Simulation summary

DFT (r2SCAN) run on strontium copper borate (I-42m) finished: highest phonon frequency = 1424 cm-1, highest longitudinal phonon frequency at gamma = 1400 cm-1, mean phonon frequency = 480 cm-1, Debye temperature of the mean phonon frequency = 921 K, widest phonon gap = 245 cm-1, zero point energy = 89.3 meV/atom
DFT (r2SCAN) run on Ca7Mg2N6 (C2/m) finished: highest phonon frequency = 569 cm-1, highest longitudinal phonon frequency at gamma = 569 cm-1, mean phonon frequency = 292 cm-1, Debye temperature of the mean phonon frequency = 560 K, widest phonon gap = 0 cm-1, zero point energy = 54.3 meV/atom
DFT (r2SCAN) run on calcium zirconium oxide (R-3) finished: highest phonon frequency = 695 cm-1, highest longitudinal phonon frequency at gamma = 695 cm-1, mean phonon frequency = 340 cm-1, Debye temperature of the mean phonon frequency = 651 K, widest phonon gap = 0 cm-1, zero point energy = 63.2 meV/atom
DFT (r2SCAN) run on vanadium(II) sulfide (Cmcm) finished: highest phonon frequency = 373 cm-1, mean phonon frequency = 243 cm-1, Debye temperature of the mean phonon frequency = 466 K, widest phonon gap = 29 cm-1, zero point energy = 45.2 meV/atom, isochoric specific heat at 298 K = 0.532 J/(g K)
DFT (r2SCAN) run on Sr2Ag2NiO2Se2 (I4/mmm) (remark: has imaginary modes; may be too low, without LO-TO splitting) finished: highest phonon frequency = 525 cm-1
DFT (r2SCAN) run on ScNbSi2O8 (I-4m2) finished: highest phonon frequency = 1123 cm-1, highest longitudinal phonon frequency at gamma = 1116 cm-1, mean phonon frequency = 485 cm-1, Debye temperature of the mean phonon frequency = 930 K, widest phonon gap = 182 cm-1, zero point energy = 90.2 meV/atom
DFT (r2SCAN) run on cesium hexafluorostannate(IV) (P-3m1) finished: highest phonon frequency = 577 cm-1, highest longitudinal phonon frequency at gamma = 577 cm-1, mean phonon frequency = 218 cm-1, Debye temperature of the mean phonon frequency = 418 K, widest phonon gap = 171 cm-1, zero point energy = 40.5 meV/atom
DFT (r2SCAN) run on perovskite gadolinium scandium oxide finished: highest phonon frequency = 664 cm-1, mean phonon frequency = 325 cm-1, Debye temperature of the mean phonon frequency = 624 K, widest phonon gap = 33 cm-1, zero point energy = 60.5 meV/atom, isochoric specific heat at 298 K = 0.397 J/(g K)
r2SCAN+U run on Ti2V2O7 (P1) finished: highest phonon frequency = 819 cm-1, highest longitudinal phonon frequency at gamma = 809 cm-1, mean phonon frequency = 386 cm-1, Debye temperature of the mean phonon frequency = 740 K, widest phonon gap = 0 cm-1, zero point energy = 71.8 meV/atom
r2SCAN+rVV10 run on hafnium(IV) selenide (R-3m) finished: highest phonon frequency = 232 cm-1, highest longitudinal phonon frequency at gamma = 230 cm-1, mean phonon frequency = 140 cm-1, Debye temperature of the mean phonon frequency = 268 K, widest phonon gap = 0 cm-1, zero point energy = 26.0 meV/atom
DFT (r2SCAN) run on caesium permanganate (Pnma) finished: highest phonon frequency = 1021 cm-1, highest longitudinal phonon frequency at gamma = 1021 cm-1, mean phonon frequency = 368 cm-1, Debye temperature of the mean phonon frequency = 705 K, widest phonon gap = 501 cm-1, zero point energy = 68.4 meV/atom
DFT (r2SCAN) run on AgZnAsS3 (Cc) finished: highest phonon frequency = 392 cm-1, highest longitudinal phonon frequency at gamma = 392 cm-1, mean phonon frequency = 184 cm-1, Debye temperature of the mean phonon frequency = 353 K, widest phonon gap = 24 cm-1, zero point energy = 34.2 meV/atom